## transition state of the gas-phase abstraction Ti(CH3CH(CH3)O)4 + H → Ti(CH3CH(CH3)O)3(CH3C(CH3)O) + H2, doublet pathway
ωB97X-D3(BJ) results
imaginary frequency ν‡ (absolute value): 854 cm⁻¹
sum of Hirshfeld charges on the atoms of the first reactant: 0.03 e
summed atomic spin populations Σρ_spin of the reactant 1 fragment: 0.46

## transition state of the gas-phase oxidative addition Rh(EtCp) + H2S → RhH(EtCp)(SH), triplet pathway, step 1 of 2
ωB97X-D3(BJ) results
imaginary frequency ν‡ (absolute value): 381 cm⁻¹
sum of Hirshfeld charges on the atoms of the first reactant: -0.09 e
summed atomic spin populations Σρ_spin of the reactant 1 fragment: 1.90

## first-order saddle point on the gas-phase ligand-exchange pathway from ReF6 + TiCl4 to ReClF5 + TiCl3F, doublet surface, 2-step mechanism, step 1
ωB97X-D3(BJ) results
imaginary frequency ν‡ (absolute value): 110 cm⁻¹
sum of Hirshfeld charges on the atoms of the first reactant: 0.00 e
summed atomic spin populations Σρ_spin of the reactant 1 fragment: 1.00

## the transition state of the gas-phase ligand exchange Mo(N(CH3)2)4 + Si2H6 → MoH(N(CH3)2)3 + CH3N(CH3)SiH2SiH3, triplet path, step 2 of 2
ωB97X-V results
imaginary frequency ν‡ (absolute value): 146 cm⁻¹
Mo–Si distance for the extra bond between the two reactants: 2.95 Å
bond order (Mayer) of the additional Mo···Si bonding interaction between the reactants: 0.19
sum of Hirshfeld charges on the atoms of the first reactant: 0.23 e
summed atomic spin populations Σρ_spin of the reactant 1 fragment: 1.94